K₂CaZnSTe₂ (space group #8)
functional: DFT (r2SCAN)
remark: without LO-TO splitting
highest zone-center phonon: 348 cm⁻¹

LaTiBiO₆ (space group #149)
functional: hybrid DFT (HSE06)
remark: without LO-TO splitting
highest zone-center phonon: 658 cm⁻¹